Computed values

When one impact of a neutral 25 eV Ar atom on surface obtained by adding 10.2 Cl atoms per nm² to pristine Si(100) with tilted dimers in p(2×2) order (incident along the normal, aimed at a point 0.1 Å from the highest Si atom, on a line that passes 1.85 Å from Cl 1.0 Å above the top and 0.10 Å from Si at the top, slab at 0 K) is calculated with r2SCAN molecular dynamics (remark: not checked against measurements; one trajectory, not a mean), the number of the slab's bonds left broken (between the atoms that remain, after relaxing) is 0.00 and the number of new bonds in the slab (between the atoms that remain, after relaxing) is 1.

When one impact of a neutral 8 eV He atom on clean W(100) (incident along the normal, on a line that passes 0.53 Å from W at the top and 1.73 Å from W 1.5 Å below the top, slab at 0 K) is calculated with r2SCAN molecular dynamics (remark: not checked against measurements; one trajectory, not a mean), the number of the slab's bonds left broken is 0.00.

We ran r2SCAN molecular dynamics on one impact of a neutral 6.8 eV Xe atom on clean Pt(111) (incident at 30° from the normal, on a line that passes 0.61 Å from Pt at the top and 0.42 Å from Pt 2.3 Å below the top, slab at 0 K) (remark: not checked against measurements; one trajectory, not a mean) and found that its number of the slab's bonds left broken is 0.00.

We ran r2SCAN molecular dynamics on one impact of a neutral 35 eV Ar atom on pristine (1̄11) facet of m-HfO₂ (incident along the normal, aimed at a point 0.1 Å from the middle of the widest gap between the top atoms, on a line that passes 0.30 Å from O 2.0 Å below the top and 1.78 Å from Hf 1.5 Å below the top, slab at 0 K) (remark: not checked against measurements; one trajectory, not a mean) and found that its number of the slab's bonds left broken (between the atoms that remain, after relaxing) is 5 and its number of new bonds in the slab (between the atoms that remain, after relaxing) is 6.

We ran RPBE molecular dynamics on one impact of a neutral 50 eV Ar atom on clean Cu(111) (incident along the normal, on a line that passes 0.71 Å from Cu at the top and 1.90 Å from Cu at the top, slab at 0 K) (remark: not checked against measurements; one trajectory, not a mean) and found that its number of the slab's bonds left broken is 0.00.